(111)-oriented Si slab terminated with one H per top atom and then given 0.9 Cl-for-H substitutions per nm², recoil ejection of Cl from the surface, kick along the outward normal to the Cl atom, which has 1 Cl-Si bond to the surface and is outermost, 1.15 nm² cell at 0 K
functional: RPBE on r2SCAN geometries
remark: the same calculation in r2SCAN missed its lab check on differences between elements' cohesive energies
energy cost of removing a neutral chlorine atom with all atomic positions fixed: 3.91 eV